DFT results

r2SCAN+rVV10 predicts that ZrO2 + 6.25 at.% Sc + 3.12 at.% W (cation basis), orthorhombic Pbca, antipolar (stress-free, one quasi-random Zr29Sc2WO64 cell) (remark: not checked against measurements) has a shortest edge of the pseudocubic cell of 5.020 Å, a middle edge of the pseudocubic cell of 5.075 Å and a longest edge of the pseudocubic cell of 5.249 Å.
HSE06 hybrid DFT predicts that monoclinic (P21/c) HfO2 with Ca on 3.12% of the cation sites and Mo on 3.12% of the cation sites (stress-free, one quasi-random Hf30CaMoO64 cell) (remark: not checked against measurements) has a shortest edge of the pseudocubic cell of 5.132 Å, a middle edge of the pseudocubic cell of 5.176 Å and a longest edge of the pseudocubic cell of 5.309 Å.
DFT (PBEsol) gives Tm-doped m-ZrO2 (P21/c), 6.25 cat% Tm, with 1.56% compensating O vacancies (stress-free, one quasi-random Zr30Tm2O63 cell) (remark: not checked against measurements) a shortest edge of the pseudocubic cell of 5.146 Å, a middle edge of the pseudocubic cell of 5.221 Å and a longest edge of the pseudocubic cell of 5.307 Å.
r2SCAN+rVV10 predicts that La/Ta co-substituted Pca2₁ ZrO2 (La on 6.25% of cation sites, Ta on 6.25% of cation sites) (clamped to the polar phase's (001) plane at -2% biaxial strain, in its own lowest orientation, one quasi-random Zr28La2Ta2O64 cell) (remark: not checked against measurements) has a shortest edge of the pseudocubic cell of 4.995 Å, a middle edge of the pseudocubic cell of 5.185 Å and a longest edge of the pseudocubic cell of 5.312 Å.